Calculated properties

Q: What does HSE06 give for an iron substitutional in c-elemental silicon (charge -1, spin 5/2, about Td symmetry, nucleus: Si with 3 Si at 2.34 Å and 1 Fe at 2.39 Å, 2.39 Å from the atom with the most spin, mean of 4 alike) (remark: the isotropic part lacks core polarization)?
A: The ²⁹Si Fermi contact term is -8.29 MHz and the b(²⁹Si) (A∥ = a + 2b) is -2.65 MHz.

Task: estimate the r²SCAN on HSE06 geometries result for a complex of substitutional oxygen on the carbon site and substitutional boron on the silicon site in 4H-carborundum (4H polytype, charge 0, spin 1/2, on the hexagonal site of C and the quasi-cubic site of Si, about Cs symmetry, nucleus: Si with 4 C at 1.88 to 1.90 Å, 3.06 Å from the atom with the most spin, mean of 2 alike) (remark: the isotropic part lacks core polarization).
Answer: ²⁹Si Fermi contact term -39.7 MHz and b(²⁹Si) (A∥ = a + 2b) -2.30 MHz